Computed values

PET-OMat-S (machine-learned potential) run on Sr2Au2ZnSi5 (space group Amm2) finished: E_f = -0.35 eV/atom
SOGGA run on SrGe2Br6 (space group C2/m) (remark: doubtful: it includes the strain energy of another functional's geometry) finished: E_f = -1.19 eV/atom
LDA run on Cu2MnSnTeSe3 (space group Cm) (remark: doubtful: it includes the strain energy of another functional's geometry) finished: E_f = -0.11 eV/atom
r2SCAN run on LuTaGe4 (space group Amm2) finished: E_f = -0.33 eV/atom
r2SCAN run on HfPt5 (space group Cmmm) finished: E_f = -0.79 eV/atom
r²SCAN+SOC run on Sc2RuCd2 (space group I4/mmm) finished: E_f = -0.47 eV/atom
LDA run on KTlS3 (space group Cmc21) (remark: doubtful: it includes the strain energy of another functional's geometry) finished: E_f = -0.58 eV/atom
HSE06 run on WCu5 (space group P-62m) finished: E_f = 0.37 eV/atom
r²SCAN+D3(BJ) run on CsK4F5 (space group C2/m) (remark: doubtful: it includes the strain energy of another functional's geometry) finished: E_f = -2.94 eV/atom
PBEsol run on Pb6Bi3IBr2 (space group C2/m) finished: E_f = -0.30 eV/atom
LDA+SOC run on Fr2PI5 (space group I4mm) (remark: doubtful: it includes the strain energy of another functional's geometry) finished: E_f = -1.06 eV/atom
LDA run on In2Al5P3As4 (space group R3m) (remark: doubtful: it includes the strain energy of another functional's geometry) finished: E_f = -0.42 eV/atom
MS0 run on Hf2PtTe6 (space group P-3m1) (remark: doubtful: it includes the strain energy of another functional's geometry) finished: E_f = -0.70 eV/atom
PET-OMat-S (machine-learned potential) run on Na3Sr3Zn3BiAs2 (space group Imm2) finished: E_f = -0.46 eV/atom
PBEsol run on Hf3Ti2In (space group Cmmm) finished: E_f = -0.08 eV/atom
LDA run on CdI3 (space group C2) (remark: doubtful: it relaxed to a cell whose proportions differ from the given one's by over 8%) finished: E_f = -0.79 eV/atom
WC run on TiIrCu4 (space group F-43m) finished: E_f = -0.16 eV/atom
HSE06+D3(BJ) run on Hf2TiSe6 (space group P-3m1) finished: E_f = -1.43 eV/atom
SevenNet-0 (machine-learned potential) run on Hg2SnGeSb4 (space group I-4) finished: E_f = 0.03 eV/atom
SCAN run on NiCu4 (space group I4/m) (remark: doubtful: it includes the strain energy of another functional's geometry) finished: E_f = 0.02 eV/atom
AM05 run on V2Al (space group Cmcm) (remark: doubtful: it includes the strain energy of another functional's geometry) finished: E_f = -0.15 eV/atom
LDA run on CuHg2AlTe4 (space group I-42m) finished: E_f = -0.23 eV/atom
rev-vdW-DF2 run on FrRb2Ag3Sb2 (space group R-3m) finished: E_f = -0.34 eV/atom
LDA run on CaMgBiBr (space group R-3m) (remark: doubtful: it relaxed to a cell whose proportions differ from the given one's by over 8%) finished: E_f = -1.23 eV/atom